Calculated properties

According to r2SCAN ΔSCF on r2SCAN+rVV10 geometries, a surface Hf atom (bonded to 6 O, and to Cl of the adsorbate; 1.6 Å below the adsorbate-free surface's top heavy atom; one of 2 alike) beside intact adsorbed HfCl4 on hydroxylated monoclinic HfO2(-111), with 2.3 terminal OH and 2.3 bridging OH per nm² (coverage 0.76 per nm²) (remark: its lab check passed, but had no case like this; partly dissociated, with a bond stretched by over 18%; at best metastable, as a reacted form is lower; a bond of the surface opens; less sure for a transition metal in a compound) has an EB(Hf 4f7/2) − EB(substrate Hf 4f7/2) of 0.18 eV, a Hf 4f7/2 initial-state shift vs. the substrate line of 0.12 eV and a core-hole screening contribution to the Hf 4f7/2 BE shift relative to the substrate signal of 0.06 eV.